Simulation summary

Within PBEsol, SnSiO4 [Pmn2_1, no. 31] (+1.5% biaxial (100) strain at constant perpendicular cell length) is found to have a strain energy of 6.222 meV per atom and an average in-plane normal stress (+ tensile, − compressive) of 6.938 GPa.
Within PET-MAD-S 1.6 (machine-learned potential), Mo2ZrN3 [P-3m1, no. 164] ((0001) in-plane biaxial strain of -1%) is found to have a strain energy of 4.022 meV per atom and an average in-plane normal stress (+ tensile, − compressive) of -6.112 GPa.
Within Stillinger-Weber (force field), HgZn3S4 [P3m1, no. 156] (+2% biaxial (10-10) strain at constant perpendicular cell length) is found to have a strain energy of 8.803 meV per atom and an average in-plane normal stress (+ tensile, − compressive) of 3.149 GPa.
Ga4AlP5 [R3m, no. 160] ((0001) in-plane biaxial strain of -0.75%) was studied in PET-OMat-S (machine-learned potential), where its strain energy equals 1.308 meV per atom and its average in-plane normal stress (+ tensile, − compressive) equals -1.367 GPa.
Within LDA, anatase-type SnO2 [I41/amd] (+3% uniaxial strain along [001]) is found to have a strain energy of 4.697 meV per atom and a uniaxial stress (tension positive) of 3.915 GPa.
Ba2ZrTiO6 [P4/mmm, no. 123] (uniaxially strained by +1.6% along [001], zero transverse strain) was studied in PET-OMAD-S (machine-learned potential), where its strain energy equals 3.062 meV per atom and its uniaxial stress (tension positive) equals 4.404 GPa.
β-Ga2O3 [C2/m] (+2% uniaxial strain along [010]) was studied in GFN1-xTB (tight binding), where its strain energy equals 1.970 meV per atom and its uniaxial stress (tension positive) equals 2.823 GPa.
Within LDA, In6AlAs4Sb3 [Imm2, no. 44] (+1% biaxial (001) strain at constant perpendicular cell length) is found to have a strain energy of 2.119 meV per atom and an average in-plane normal stress (+ tensile, − compressive) of 1.164 GPa.
Ga2PAs [P3m1, no. 156] (+4.5% [11-20]/[1-100] shear strain) was studied in PET-OMat-S+D3(BJ) (machine-learned potential), where its strain energy equals 5.720 meV per atom and its shear stress component equals 1.933 GPa.
SnSi2 [I-4m2, no. 119] ((110) in-plane biaxial strain of -1.6%) was studied in LDA, where its strain energy equals 4.894 meV per atom and its average in-plane normal stress (+ tensile, − compressive) equals -2.038 GPa.
SnPbHf2O6 [Amm2, no. 38] (+2% biaxial (010) strain at constant perpendicular cell length) was studied in r²SCAN (remark: doubtful), where its strain energy equals 10.35 meV per atom.
Ag5Zn8 [I-43m, no. 217] (uniaxially strained by -1.5% along [111]) was studied in CHGNet 0.3.0 (machine-learned potential), where its strain energy equals 0.536 meV per atom and its uniaxial stress (tension positive) equals -0.728 GPa.
SiO2 [P6222] (+2% uniaxial strain along [0001], other dimensions held) was studied in PBEsol, where its strain energy equals 3.241 meV per atom and its uniaxial stress (tension positive) equals 3.855 GPa.
Within SevenNet-l3i5 (machine-learned potential), Nb2O5 [Pmmn, no. 59] ((001) in-plane biaxial strain of +1.2%) is found to have a strain energy of 4.944 meV per atom and an average in-plane normal stress (+ tensile, − compressive) of 4.463 GPa.
Within r²SCAN, wurtzite ZnTe [P63mc] (-2% uniaxial strain along [0001]) is found to have a strain energy of 3.750 meV per atom and a uniaxial stress (tension positive) of -1.878 GPa.
Within PET-OMAD-S (machine-learned potential), 39R-SiC ((0001) in-plane biaxial strain of +4.5%) is found to have a strain energy of 67.49 meV per atom and an average in-plane normal stress (+ tensile, − compressive) of 21.24 GPa.
Within GFN1-xTB (tight binding), wurtzite CuCl [P63mc] (+2% uniaxial strain along [1-100], other dimensions held) is found to have a strain energy of 1.962 meV per atom and a uniaxial stress (tension positive) of 1.494 GPa.
1T-HfSe2 [P-3m1] (-3% biaxial strain in the (0001) plane) was studied in optB88-vdW, where its strain energy equals 21.00 meV per atom and its average in-plane normal stress (+ tensile, − compressive) equals -4.551 GPa.
Within r²SCAN, ScSnGeSbSe5 [P3m1] (-1% biaxial strain in the (0001) plane) (remark: doubtful: it includes the strain energy of another functional's geometry) is found to have a strain energy of -2.693 meV per atom.
MoCrO6 [Amm2, no. 38] (+1.5% biaxial (001) strain at constant perpendicular cell length) was studied in MACE-MPA-0 (machine-learned potential), where its strain energy equals 2.819 meV per atom and its average in-plane normal stress (+ tensile, − compressive) equals 1.853 GPa.
ZrTiO4 [Cmmm] (+3.6% biaxial strain in the (001) plane, other dimensions held) was studied in PET-MAD-S 1.6 (machine-learned potential), where its strain energy equals 38.91 meV per atom and its average in-plane normal stress (+ tensile, − compressive) equals 13.53 GPa.
CaHf2O5 [Cmcm, no. 63] ((001) in-plane biaxial strain of -1.5%) was studied in MACE-MPA-0 (machine-learned potential), where its strain energy equals 5.772 meV per atom and its average in-plane normal stress (+ tensile, − compressive) equals -4.139 GPa.
SrLaGaO4 [I4mm] (-1.5% biaxial strain in the (100) plane) was studied in PBE, where its strain energy equals 5.300 meV per atom and its average in-plane normal stress (+ tensile, − compressive) equals -4.227 GPa.
Within PET-OMAD-S (machine-learned potential), Li8SiGeO8 [Amm2, no. 38] (uniaxially strained by -0.8% along [010]) is found to have a strain energy of 0.277 meV per atom and a uniaxial stress (tension positive) of -1.171 GPa.
Within PBEsol, SnSi5 [P3m1, no. 156] ((0001) in-plane biaxial strain of +1.2%) is found to have a strain energy of 3.528 meV per atom and an average in-plane normal stress (+ tensile, − compressive) of 2.097 GPa.
Within GFN1-xTB (tight binding), NiCu7 [C2/m] (-1.2% biaxial strain in the (001) plane) is found to have a strain energy of 0.804 meV per atom and an average in-plane normal stress (+ tensile, − compressive) of -1.283 GPa.
GeSi2O6 [C2, no. 5] ((100) in-plane biaxial strain of -0.8%) was studied in rigid-ion Morse (force field), where its strain energy equals 0.363 meV per atom and its average in-plane normal stress (+ tensile, − compressive) equals -0.526 GPa.
Mo4SSe6Te [Pm, no. 6] (uniaxially strained by +3% along [010]) was studied in SevenNet-l3i5+D3(BJ) (machine-learned potential), where its strain energy equals 5.388 meV per atom and its uniaxial stress (tension positive) equals 2.781 GPa.
Pb2ZrTiO6 [P4mm, no. 99] (uniaxially strained by -3% along [001]) was studied in PBE, where its strain energy equals 1.701 meV per atom and its uniaxial stress (tension positive) equals -1.261 GPa.
TaTiSi2 [Cmmm] (+0.8% biaxial strain in the (010) plane) was studied in PET-OMAD-S (machine-learned potential), where its strain energy equals 2.016 meV per atom and its average in-plane normal stress (+ tensile, − compressive) equals 2.644 GPa.
Within r²SCAN, rock-salt InSb [Fm-3m] (-0.5% uniaxial strain along [111]) is found to have a strain energy of 0.004 meV per atom and a uniaxial stress (tension positive) of -0.051 GPa.
Within PET-OMat-S (machine-learned potential), W2MoO9 [P-3m1, no. 164] ((11-20) in-plane biaxial strain of -1.2%) is found to have a strain energy of 5.421 meV per atom and an average in-plane normal stress (+ tensile, − compressive) of -5.247 GPa.